Calculated properties

| Compound | Space group | Case | Functional | Remark | Work function Φ [eV] |
|---|---|---|---|---|---|
| NbSe2 | P63/mmc | sheet, 3 layers | PBE+D3(BJ) | - | 4.98 |
| NaTiWO4 | P3m1 | sheet, 2 layers | PBE+D3(BJ) | doubtful | 6.59 |